LDA run on monoclinic Hf3N7Zr4 in #12, biaxial ε_∥ = +2%, (100) plane finished: mean atomic volume = 11.7 Å³ per atom